Calculated properties

With DFT-r2SCAN, we obtain for Fe3Pt8Al in C2/m a lowest energy among non-FM spin configurations, referenced to FM of 19 meV per magnetic atom.

Calculations on Zr₂Co₂NiCuIn₂ in P4̄m2 with DFT-r2SCAN yield a lowest energy among non-FM spin configurations, referenced to FM of 20 meV per magnetic atom.

Calculations on Fe₃Pt in Fm3̄m with DFT-r2SCAN yield a lowest energy among non-FM spin configurations, referenced to FM of 193 meV per magnetic atom.

With r²SCAN+U, we obtain for CuTiO₂ in C2/m a lowest energy among non-FM spin configurations, referenced to FM of -12 meV per magnetic atom.

With r²SCAN+U, we obtain for LiNiO₂ (lithium nickelate) in I4₁/amd a lowest energy among non-FM spin configurations, referenced to FM of -6.9 meV per magnetic atom.

Calculations on CdMn₃Ti₂O₈ in Imm2 with r²SCAN+U yield a lowest energy among non-FM spin configurations, referenced to FM of -30 meV per magnetic atom.

With r²SCAN+U+rVV10, we obtain for NiCoSnO5 in P21/c a lowest energy among non-FM spin configurations, referenced to FM of 70 meV per magnetic atom.

Calculations on BaCu₂O₃ in Pnma with r²SCAN+U yield a lowest energy among non-FM spin configurations, referenced to FM of -50 meV per magnetic atom.

With r²SCAN+U, we obtain for Co₈(AsPO₇)(P₂O₇)₃ in P1 a lowest energy among non-FM spin configurations, referenced to FM of -2 meV per magnetic atom.

Calculations on Fe₆InRh₅O₁₈ in P3̄1m with r²SCAN+U (remark: the magnetic order is undecided) yield a lowest energy among non-FM spin configurations, referenced to FM of -247 meV per magnetic atom.

Calculations on CuO in C2/c with r²SCAN+U+rVV10 yield a lowest energy among non-FM spin configurations, referenced to FM of -70 meV per magnetic atom.

With DFT-r2SCAN, we obtain for VPdGe in Pnma a lowest energy among non-FM spin configurations, referenced to FM of -174 meV per magnetic atom.